At the HSE06 level, hexagonal Ba₂PbBr₃I₃ (P6̄2m, no. 189) shows a volume of 35.8 Å³/atom.
According to r²SCAN, tetragonal intermetallic WRh₄Pt₄ (I4/mmm, no. 139) has a volume of 14.6 Å³/atom.
According to SevenNet-l3i5 (machine-learned potential), orthorhombic Ag₂Au₂AsF (Fdd2, no. 43) has a volume of 18.9 Å³/atom.
At the PBEsol level, tetragonal intermetallic Ti₂Mn₈AlGa (P4̄m2, no. 115) shows a volume of 11.9 Å³/atom.
According to HSE06, Cs2AuAs (Cmcm) has a volume of 37.7 Å³/atom.
According to HSE12s, CuNiCo6Al4 (I4/mmm) (remark: doubtful: the cell isn't fully relaxed) has a volume of 12.7 Å³/atom.
At the PET-OMAD-S (machine-learned potential) level, Ga5P2Sb3 (Imm2) shows a volume of 24.7 Å³/atom.
At the PET-OMAD-S (machine-learned potential) level, In5PAsSb3 (Imm2) shows a volume of 31.3 Å³/atom.